Compound	Symmetry	Method	Mean atomic volume [Å³ per atom]
LiYPtPb	#216	DFT-PBEsol	19
In4AlN2As3	R3m	PET-OMAD-S (machine-learned potential)	22